Within r2SCAN, monoclinic Nb5 W1 (No. 12) (remark: without LO-TO splitting) is found to have a highest Γ-point phonon frequency of 218 cm^-1.
tetragonal In3 La1 Pt1 (No. 107) (+2% biaxial strain in the (001) plane, other dimensions held) was studied in r2SCAN (remark: without LO-TO splitting), where its highest Γ-point phonon frequency equals 174 cm^-1.
GaAlAsSb (Pmc21) (+1% biaxial strain in the (100) plane) was studied in PET-MAD-S 1.6+D3(BJ) (machine-learned potential) (remark: without LO-TO splitting), where its highest Γ-point phonon frequency equals 353 cm^-1.
Within r2SCAN, orthorhombic Be1 Hg1 Mg1 S3 (No. 44) (-4.5% biaxial strain in the (001) plane) (remark: without LO-TO splitting) is found to have a highest Γ-point phonon frequency of 573 cm^-1.
Within HSE06, rhombohedral Ga6 In1 P7 (No. 160) (+1% biaxial strain in the (0001) plane) (remark: without LO-TO splitting) is found to have a highest Γ-point phonon frequency of 393 cm^-1.
monoclinic Al1 Bi1 Br1 S4 Sb1 (No. 8) (-2.4% biaxial strain in the (001) plane) was studied in MACE-MPA-0+D3(BJ) (machine-learned potential) (remark: without LO-TO splitting), where its highest Γ-point phonon frequency equals 351 cm^-1.
rhombohedral Mn2 Ni1 Sr1 (No. 160) was studied in r2SCAN (remark: not the ground state; without LO-TO splitting), where its highest Γ-point phonon frequency equals 248 cm^-1.
Within PET-OMat-S (machine-learned potential), rhombohedral Ni3 Pt1 (No. 166) (+3% shear strain between [1-100] and [0001]) (remark: without LO-TO splitting) is found to have a highest Γ-point phonon frequency of 282 cm^-1.
D019 Zr₃Al was studied in r2SCAN (remark: without LO-TO splitting), where its highest Γ-point phonon frequency equals 264 cm^-1.
rhombohedral Ge1 P1 Te3 (No. 148) (+3% biaxial strain in the (0001) plane, other dimensions held) was studied in r²SCAN+D3(BJ) (remark: doubtful: it relaxed to a cell whose proportions differ from the given one's by over 8%; without LO-TO splitting), where its highest Γ-point phonon frequency equals 295 cm^-1.
Within MACE-MPA-0 (machine-learned potential), tetragonal Cr1 Cu2 Pd1 (No. 123) (on the lattice of CrPt2Pd) (remark: without LO-TO splitting) is found to have a highest Γ-point phonon frequency of 188 cm^-1.
Within PBEsol, tetragonal Ca1 N4 Si2 Zn1 (No. 82) (remark: without LO-TO splitting) is found to have a highest Γ-point phonon frequency of 889 cm^-1.
hexagonal Cd1 N2 W1 (No. 186) (on the lattice of ZnWN2) was studied in PBEsol (remark: without LO-TO splitting), where its highest Γ-point phonon frequency equals 985 cm^-1.
Within PBEsol, trigonal Bi1 In4 P2 Sb1 (No. 156) (remark: without LO-TO splitting) is found to have a highest Γ-point phonon frequency of 306 cm^-1.
Within HSE06, cubic Hf4 N1 (No. 221) (-0.75% uniaxial strain along [001]) (remark: without LO-TO splitting) is found to have a highest Γ-point phonon frequency of 494 cm^-1.
Within PBEsol, hexagonal iron diboride (No. 194) (remark: without LO-TO splitting) is found to have a highest Γ-point phonon frequency of 772 cm^-1.